We ran DFT (r2SCAN) on a P substitutional on O (P_O) (4-fold site) in Ba3MoO6 (C2/m, monoclinic) (1 out of 18) and found that its net spin moment of the cell is 1 μB and its largest spin moment on one atom is 0.514 μB. When Ta5W4Mo (P4/mmm) is calculated with hybrid DFT (HSE06) (remark: doubtful: it includes the strain energy of another functional's geometry), the energy of formation is -0.12 eV/atom. When Li substituting for Ag (next to 8 Ag, 2 In and 2 Sb) in Ag6InSb (P4/mmm) (1 in 24) is calculated with DFT (r2SCAN), the density of states within about 0.4 eV of the Fermi level is 0.259 states/eV per atom. When Sr4AlGa5 (Amm2, orthorhombic) is calculated with PET-OMAD-S (machine-learned potential), the shear modulus (Hill average) is 21.62 GPa, the Young's modulus (Hill average) is 53.53 GPa, the highest zone-centre vibration of the computed cell is 276.9 cm⁻¹, the Poisson's ratio (Hill average) is 0.238, the longitudinal speed of sound in a polycrystal is 3.775 km/s and the transverse speed of sound in a polycrystal is 2.213 km/s. When La6As3Bi2Sb (C2/m, monoclinic) is calculated with BEEF-vdW (remark: doubtful: it includes the strain energy of another functional's geometry), the energy of formation is -1.25 eV/atom. When a neutral vacancy on the Al sublattice (V_Al) in Ca2RhAl3 (R-3m, rhombohedral) (24-atom host supercell) is calculated with DFT (LDA), the density of states within about 0.4 eV of the Fermi level is 0.553 states/eV per atom. We ran PET-OMat-S (machine-learned potential) on CoNiB (Fdd2, orthorhombic) (remark: without LO-TO splitting) and found that its top optical phonon is 685 cm-1. We ran MACE-MPA-0 (machine-learned potential) on a neutral vacancy on the Ca sublattice (V_Ca) in CaPtN (P4_2/mmc, tetragonal) (24-atom simulation cell, with respect to the elemental phases) and found that its defect formation energy is 3.41 eV.